First-principles data

| compound | method | remark | reaction energy relative to isolated adsorbed species, without coadsorbate interactions [eV] |
|---|---|---|---|
| reaction Mo(Cp)* → Mo* + (Cp)* on Si-terminated tetragonal MoSi2(112) | RPBE//rev-vdW-DF2 | this method puts whole depositions too far uphill; the surface itself rearranges | 2.31 |
| CH₃CHCH₂(a) → CH₃CHCH(a) + H(a) on the Mo(110) facet | RPBE//rev-vdW-DF2 | not checked against measurements | -0.47 |